Simulation summary

According to HISS, the SrCrMn2F8 (010) surface [#65] (11.1 Å slab) (remark: not the ground state) has a computed band gap of 4.22 eV.
According to r²SCAN, a nitrogen atom occupying an oxygen lattice site (N_{O}) (next to 6 Ba) in Ba3NiO5 [#140] (on 1 of 20 sublattice sites) has a density of states within about 0.4 eV of the Fermi level of 0.382 states/eV per atom, a spin polarisation near the Fermi level of -50.53 %, a net spin moment of the cell of 13 μB and a largest spin moment on one atom of 1.957 μB.
According to PBEsol, a slab model of the (100) surface of BaInP (about 8 Å thick, orientation given in the ordered crystal's axes, with calcium in place of the outermost barium) has a density of states within about 0.2 eV of the Fermi level of 0.279 states/eV per atom.
At the r²SCAN level, Mn2ZrSe4 [#2] shows a lattice constant a of 3.857 Å, a lattice constant b of 6.718 Å, a lattice constant c of 7.146 Å, a density of 5.394 g/cm³, a mean distance to the nearest neighbour of 2.628 Å and a mean distance from Zr to its 6 nearest neighbours of 2.703 Å.